| formula | symmetry | method | volume per atom [A^3/atom] |
|---|---|---|---|
| Pb1 Sb2 Te4 | #119 | PBEsol | 33.6 |
| Ga1 Hg1 Sb2 Zn1 | #10 | PBE | 26.7 |